Computed values

Task: estimate the r2SCAN result for RuCoMo2 (space group I4/mmm).
Answer: nearest neighbours (Mo–Co) 2.68 Å and nearest neighbours (Mo–Ru) 2.68 Å